DFT results

| Crystal | Space group | System | experiment | Theory | Remark | Surface energy [J/m²] |
|---|---|---|---|---|---|---|
| GaAlNP(11-20) surface | R3m | 3.5 Å thick film | - | WC | doubtful: it includes the strain energy of another functional's geometry | 0.56 |
| AuIn(110) surface | P4/mmm | 7.8 Å thick film | - | WC | doubtful: it includes the strain energy of another functional's geometry | 0.45 |
| NiAs-type NiTe | P63/mmc | (10-10) surface, 13.8 Å film | - | PBE | - | 0.44 |
| β-tin Si | I41/amd | (001) surface, 4.0 Å film | Si (Fd-3m): surface energy = 1.23 J/m² ({111} implied) | SCC-DFTB (tight binding) | doubtful | 1.00 |
| CuAsN2(110) surface | I-42d | 9.6 Å thick film | - | MACE-MPA-0 (machine-learned potential) | - | 0.42 |
| double perovskite Cs2AgInF6 | Fm-3m | (110) surface, 12.7 Å film | - | PET-MAD-S 1.6 (machine-learned potential) | - | 0.40 |
| tricobalt boride(001) surface | Pnma | 10.9 Å thick film | - | PBEsol | - | 3.06 |
| TaWO4(010) surface | Cmmm | 10.7 Å thick film | - | PBE | - | 1.38 |
| molybdenum(001) surface | - | 7.8 Å thick film | Mo (bcc, Im-3m): mean surface energy = 2.2 J/m² | PBE | doubtful: it includes the strain energy of another functional's geometry | 3.35 |
| MnP-type nickel monosilicide(100) surface | - | 7.7 Å thick film | - | PBE | - | 2.07 |
| ordered In0.4Ga0.6As(100) surface | I-4m2 | 4.1 Å thick film | - | PET-MAD-S 1.6 (machine-learned potential) | - | 0.51 |
| YAlN2(11-20) surface | R-3m | 9.6 Å thick film | - | LDA | doubtful: it includes the strain energy of another functional's geometry | 2.07 |